Formula  Case  Theory  Remark  Result
bcc V(110) / bcc Mo(110) junction  layers bottom-up, max. strain 2.8%, close-packed directions parallel  RPBE  the same calculation in r2SCAN missed its lab check; an idealized interface  work of adhesion (between the lower V and the upper Mo) 5.29 J/m²
bcc–hcp heterophase boundary joining Ta(110) to Ru(0001)  stack order bottom → top, 9:11 coincidence-lattice match, strained by at most 0.1%, twist angle 5° between consecutive crystals' close-packed rows  DFT (PBEsol)  the same calculation in r2SCAN missed its lab check; an idealized interface  work of adhesion (between the lower Ta and the upper Ru) 5.49 J/m²